Calculated properties

| Compound | Space group | System | Theory | Volume per atom [Å^3/atom] |
|---|---|---|---|---|
| ordered La3In0.75Al0.25 | P4/mmm | - | hybrid DFT (HSE06) | 32.7 |
| Al5 Hf1 Ni2 | I4/mmm | -4.5% biaxial strain in the (001) plane | CHGNet 0.3.0 (machine-learned potential) | 14.3 |
| Au1 Cu1 O1 | P2_1/m | +1% biaxial strain in the (100) plane | hybrid DFT (HSE06) | 15.4 |
| Al5 Cu1 Se8 | F-43m | - | PET-OMat-S (machine-learned potential) | 21.4 |